Simulation summary

MgSiN2 (P41212) was studied in r2SCAN, where its clamped-ion permittivity ε_∞ computed with the r2SCAN functional equals 4.02.
Within r2SCAN, CdZnInSbTe2 (Cc) is found to have a clamped-ion permittivity ε_∞ computed with the r2SCAN functional of 9.25.
Within r2SCAN, BeSnO3 (Cmcm) is found to have a clamped-ion permittivity ε_∞ computed with the r2SCAN functional of 3.59.
Be2SeS (P-4m2) was studied in r2SCAN, where its clamped-ion permittivity ε_∞ computed with the r2SCAN functional equals 5.26.
CsRbMgGeTe4 (I-4) was studied in r2SCAN, where its clamped-ion permittivity ε_∞ computed with the r2SCAN functional equals 5.62.
LaYTi2O5S2 (I4mm) was studied in r2SCAN, where its clamped-ion permittivity ε_∞ computed with the r2SCAN functional equals 6.20.
LiSbP2S6 (R3) was studied in r2SCAN, where its clamped-ion permittivity ε_∞ computed with the r2SCAN functional equals 6.18.
LiYMgWN4 (P21/c) was studied in r2SCAN, where its clamped-ion permittivity ε_∞ computed with the r2SCAN functional equals 5.21.
Within r2SCAN, CuBSeS (I212121) is found to have a clamped-ion permittivity ε_∞ computed with the r2SCAN functional of 8.35.
Within r2SCAN, MgMoO4 (P-1) is found to have a clamped-ion permittivity ε_∞ computed with the r2SCAN functional of 2.55.
Within r2SCAN, AgMgBeAlTe4 (I-4) is found to have a clamped-ion permittivity ε_∞ computed with the r2SCAN functional of 6.72.
GaAlO3 (I-4m2) was studied in r2SCAN, where its clamped-ion permittivity ε_∞ computed with the r2SCAN functional equals 3.43.
Cd2GaAlSb2Te2 (Pm) was studied in r2SCAN, where its clamped-ion permittivity ε_∞ computed with the r2SCAN functional equals 9.80.
MgZn7Pd2O10 (Pmm2) was studied in r2SCAN, where its clamped-ion permittivity ε_∞ computed with the r2SCAN functional equals 4.80.
MgCN2 (I-42d) was studied in r2SCAN, where its clamped-ion permittivity ε_∞ computed with the r2SCAN functional equals 4.60.
Within r2SCAN, LaMg2TaN4 (P3121) is found to have a clamped-ion permittivity ε_∞ computed with the r2SCAN functional of 5.70.
Within r2SCAN, Be2B2O5 (Cc) is found to have a clamped-ion permittivity ε_∞ computed with the r2SCAN functional of 2.96.
Within r2SCAN, NaMoIO6 (P21212) is found to have a clamped-ion permittivity ε_∞ computed with the r2SCAN functional of 4.02.
Within r2SCAN, RbNaMgCl4 (Pnma) is found to have a clamped-ion permittivity ε_∞ computed with the r2SCAN functional of 2.15.
Cs3YBi2 (Ibam) was studied in r2SCAN, where its clamped-ion permittivity ε_∞ computed with the r2SCAN functional equals 5.84.
Within r2SCAN, RbAsCl6 (F-43m) is found to have a clamped-ion permittivity ε_∞ computed with the r2SCAN functional of 2.93.
Within r2SCAN, HgBe3Te4 (I-42m) is found to have a clamped-ion permittivity ε_∞ computed with the r2SCAN functional of 8.14.
Within r2SCAN, CaCd2P2 (P-3m1) is found to have a clamped-ion permittivity ε_∞ computed with the r2SCAN functional of 9.90.
Cs3MgTiBr9 (P6322) was studied in r2SCAN, where its clamped-ion permittivity ε_∞ computed with the r2SCAN functional equals 3.40.
Within r2SCAN, NaMgBr2Cl (Pnma) is found to have a clamped-ion permittivity ε_∞ computed with the r2SCAN functional of 3.02.
CaAs2O6 (C2/c) was studied in r2SCAN, where its clamped-ion permittivity ε_∞ computed with the r2SCAN functional equals 2.78.
Cs2Ag2Cu2TaVTe8 (P21) was studied in r2SCAN, where its clamped-ion permittivity ε_∞ computed with the r2SCAN functional equals 7.17.
Pb2TiO4 (P42/mbc) was studied in r2SCAN, where its clamped-ion permittivity ε_∞ computed with the r2SCAN functional equals 5.80.
Within r2SCAN, Tl3LaS3 (P21/m) is found to have a clamped-ion permittivity ε_∞ computed with the r2SCAN functional of 6.90.
Ruddlesden-Popper Ba2SnO4 was studied in r2SCAN, where its clamped-ion permittivity ε_∞ computed with the r2SCAN functional equals 3.99.
Within r2SCAN, BeAlAsTe (Pmn21) is found to have a clamped-ion permittivity ε_∞ computed with the r2SCAN functional of 7.62.
GeSi5 (P-3m1) was studied in r2SCAN, where its clamped-ion permittivity ε_∞ computed with the r2SCAN functional equals 12.10.